[r2SCAN-D4//PBE0-D3(BJ)] gas-phase reaction Ni(dmap)2 → Ni(dmap)(CH3) + CH3N(CH3)CH2CHO, dmap: 1-dimethylamino-2-propoxide (remark: not checked against measurements; a ground state's spin is unsure): ΔHr(T = 298 K) = 249.1 kJ/mol
[ωB97M-V//ωB97X-D3(BJ)] gas-phase ligand exchange between WOF4 and Si2H6 to form WH(O)F3 and SiH3SiH2F (remark: not checked against measurements): ΔHr(T = 298 K) = 13.8 kJ/mol, ΔG_rxn (100 °C, 1 bar) = 1.9 kJ/mol, ΔG_rxn (200 °C, 1 bar) = -1.1 kJ/mol, ΔG_rxn (300 °C, 1 bar) = -4.0 kJ/mol, ΔG_rxn (400 °C, 1 bar) = -6.9 kJ/mol